Calculated properties

| Compound | Symmetry | Theory | Result |
|---|---|---|---|
| Zn₅TeSe₄ | I4̄m2, tetragonal | HSE06 | calculated direct band gap 2.07 eV |
| YSiB | P-6m2 | r2SCAN, from the Fermi surface | mean intraband plasma frequency 3.66 eV |